We ran DFT-HSE06 on the N interstitial in ordered Hf<sub>0.5</sub>Zr<sub>0.5</sub>O<sub>2</sub> (P2<sub>1</sub>) (an ordered alloy) (remark: a lower state may be missing; the host's gap may be too narrow; this method missed its lab check) and found that its transition level (-/3-) above E<sub>v</sub> is 3.37 eV and its transition level (-/3-) below E<sub>c</sub> is 2.38 eV.
We ran DFT (LDA) on Hf<sub>0.5</sub>Zr<sub>0.5</sub>O<sub>2</sub> (polar orthorhombic Pca2₁) doped with Y on 6.25% of the cation sublattice and charge-balanced by vacancies on 1.56% of O sites (clamped to the polar phase's (001) plane at -1% biaxial strain, in its own lowest orientation, one quasi-random Hf15Zr15Y2O63 cell) (remark: not checked against measurements) and found that its theoretical E<sub>g</sub> (counting any defect levels) is 3.4 eV.
When Lu<sub>2</sub>Pd<sub>2</sub>Pb (P4/mbm) (r2SCAN structure) is calculated with HSE06 + Boltzmann transport with a constant mean free path (remark: not checked against measurements), the orbital MR (B ⊥ I, Bλ = 100 T nm, three-axis average) is 1.5 %, the orbital MR (B ⊥ I, Bλ = 1000 T nm, three-axis average) is 36 %, the longitudinal orbital magnetoresistance Δρ/ρ at Bℓ = 100 T nm, averaged over three axes is 0.66 % and the longitudinal orbital magnetoresistance Δρ/ρ at Bℓ = 1000 T nm, averaged over three axes is 9.0 %.
When an O atom (bonded to 3 In and 1 Zn at 2.12 to 2.23 Å) in amorphous oxide with a metal composition of In:Ga:Zn = 5:1:3 (defect-free, quenched sample 2) is calculated with HSE06 on r2SCAN geometries (remark: such values missed their lab check; a learned potential made the glass), the C_Q(¹⁷O) is 3.06 MHz.